DFT results

r2SCAN gives LaRhPt [P$\bar{6}$m2] a resistivity times mean free path along worst axis of 87.9 ×10⁻¹⁶ Ω m².
r2SCAN+rVV10 gives LaIrBr [P$\bar{3}$m1] a resistivity times mean free path along worst axis of 709 ×10⁻¹⁶ Ω m².
r2SCAN+rVV10 predicts that monoclinic Na3Tb2DyTe6 [C2/m, no. 12] has a formation energy of -1.57 eV per atom.
r2SCAN gives Na2Tl2B10O17 [C2/c] a nearest neighbours (B–O) of 1.35 Å, a nearest neighbours (Na–O) of 2.32 Å and a nearest neighbours (Tl–O) of 2.83 Å.
r2SCAN gives Ba$_2$Pt$_3$CuGe$_4$ [P$\bar{4}$m2] an interband ε2 (0.5 eV) of 56, an interband ε2 (0.75 eV) of 47, an interband ε2 (1 eV) of 31, an interband ε2 (1.25 eV) of 22, an interband ε2 (1.5 eV) of 17 and an interband ε2 (2 eV) of 13.
r2SCAN gives TiV$_6$W [Amm2] an elastic constant (C44) of 53.6 GPa, an elastic constant (C55) of 48.5 GPa and an elastic constant (C66) of 67.5 GPa.
r2SCAN+rVV10 predicts that SrInSe$_2$ [P1] has a nearest neighbours (In–Se) of 2.60 Å and a nearest neighbours (Sr–Se) of 2.98 Å.
r2SCAN gives Mg$_2$Cu$_2$Au$_3$ [Cmmm] a formation energy of -0.29 eV per atom.
r2SCAN gives KBaVO$_4$ [Pnma] an electron density of states mass of 20 m_e, an effective density of conduction states at 300 K of 2.2e+21 per cm³, a distance to the next conduction band of 0.00 eV, a hole mass of 4.3 m_e, a hole density of states mass of 7.4 m_e and an effective density of valence states at 300 K of 5.1e+20 per cm³.
r2SCAN gives HfZr$_2$NiPd$_3$As$_4$ [Pm] a calculated band gap with spin-orbit coupling of 0.00 eV.
r2SCAN gives Ba$_2$CuZn$_3$Ge$_4$ [P$\bar{4}$m2] a reflectance (450 nm) of 52 %, a reflectance (550 nm) of 46 %, a reflectance (633 nm) of 45 % and a reflectance (650 nm) of 44 %.
r2SCAN+rVV10 predicts that K$_2$LiInAs$_2$ [Cmce] has an electron density of states mass of 0.17 m_e, an effective density of conduction states at 300 K of 1.7e+18 per cm³, a distance to the next conduction band of 0.41 eV, a hole mass of 0.78 m_e, a hole density of states mass of 1.6 m_e and an effective density of valence states at 300 K of 5.2e+19 per cm³.
r2SCAN+rVV10 gives C$_{14}$H$_{12}$N$_2$O$_{10}$Pd [P$\bar{1}$] a calculated band gap of 2.76 eV.
r2SCAN+rVV10 predicts that CsHgBr3 [Pm-3m] has a states at the Fermi level per eV per atom of its element (Hg 5d) of 0.099 and a states at the Fermi level per eV per atom of its element (Br 4p) of 0.19.
r2SCAN predicts that BaLaGa$_4$ [Immm] has an electrons per atom (filled shells, Ba 5p) of 5.9, a band centre from the Fermi level (filled shells, Ba 5p) of -13.25 eV, an electrons per atom (filled shells, La 5d) of 1.9, a band centre from the Fermi level (filled shells, La 5d) of -1.67 eV, an electrons per atom (filled shells, La 4f) of 0.1 and a band centre from the Fermi level (filled shells, La 4f) of -1.20 eV.
r2SCAN predicts that NaLi3Np2Se6 [C2/m] has a formation energy of -1.53 eV per atom.